Calculated properties

According to CCSD(T)//ωB97X-D3(BJ), the gas-phase ion-pair formation e⁻ + Me2NNH2 → (CH3)2NNH⁺ + H⁻ + e⁻ (parent molecule: 1,1-dimethylhydrazine) (remark: not checked against measurements) has a thermochemical reaction threshold ΔE(0 K) of 9.14 eV.
According to ωB97M-V//ωB97X-D3(BJ), the formation of the SnBr⁺/O⁻ ion pair in electron collisions with free SnOBr molecules (remark: not checked against measurements) has a thermochemical reaction threshold ΔE(0 K) of 8.98 eV.
At the PBE0-D3(BJ)//ωB97X-D3(BJ) level, the gas-phase ion-pair formation e⁻ + BCl2(NHMe) → BCl(NHMe)⁺ + Cl⁻ + e⁻ (remark: not checked against measurements) shows a thermochemical reaction threshold ΔE(0 K) of 8.29 eV.
At the r²SCAN-D4//ωB97X-D3(BJ) level, the gas-phase reaction e + GaS → Ga⁺ + S + 2e (remark: not checked against measurements) shows a thermochemical reaction threshold ΔE(0 K) of 9.94 eV.
At the B2GP-PLYP-D3(BJ)//ωB97X-D3(BJ) level, the ionizing collision of an electron with a free HfCl₄(NH₃) molecule producing HfCl₃(NH₃) + Cl⁺ + 2e (remark: not checked against measurements) shows a thermochemical reaction threshold ΔE(0 K) of 18.12 eV.
At the PBE0-D3(BJ)//ωB97X-D3(BJ) level, the gas-phase dissociative ionization e⁻ + AgCl(NH3) → Ag(NH3)⁺ + Cl + 2 e⁻ (remark: not checked against measurements) shows a thermochemical reaction threshold ΔE(0 K) of 10.03 eV.
At the PBE0-D3(BJ)//ωB97X-D3(BJ) level, H atom elimination from gaseous CH₂FCH=CH₂ upon electron capture to leave the CH₂FCHCH⁻ anion (parent molecule: 3-fluoropropene) (remark: not checked against measurements) shows a thermochemical reaction threshold ΔE(0 K) of 3.56 eV.
According to CCSD(T)//ωB97X-D3(BJ), the formation of the ReO₂F⁺/F⁻ ion pair in electron collisions with free ReO₂F₂ molecules (remark: not checked against measurements; some of this molecule's thresholds have a large triples correction) has a thermochemical reaction threshold ΔE(0 K) of 10.93 eV.
According to CCSD(T)//ωB97X-D3(BJ), the ionizing collision of an electron with a free InFI₂ molecule producing InI₂ + F⁺ + 2e (remark: not checked against measurements) has a thermochemical reaction threshold ΔE(0 K) of 21.83 eV.
At the PBE0-D3(BJ)//ωB97X-D3(BJ) level, the reaction RuOF(g) + e⁻ → RuO⁺(g) + F(g) + 2e⁻ (remark: not checked against measurements; a ground state's spin is unsure) shows a thermochemical reaction threshold ΔE(0 K) of 13.22 eV.
At the r²SCAN-D4//ωB97X-D3(BJ) level, the gas-phase dissociative ionization e⁻ + AsFCl2 → AsFCl⁺ + Cl + 2 e⁻ (remark: not checked against measurements) shows a thermochemical reaction threshold ΔE(0 K) of 12.21 eV.
At the B2GP-PLYP-D3(BJ)//ωB97X-D3(BJ) level, the gas-phase ion-pair formation e⁻ + MoCl4(NMe2) → MoCl3(NMe2)⁺ + Cl⁻ + e⁻ (remark: not checked against measurements; spin-contaminated) shows a thermochemical reaction threshold ΔE(0 K) of 6.26 eV.